First-principles data

Formula; Method; Energy relative to the initial configuration [eV]
Si: the Si(001) surface with 1 Cl, 1 P, 1 Si and 2 H added, structure 012ee7; DFT (r2SCAN); -0.38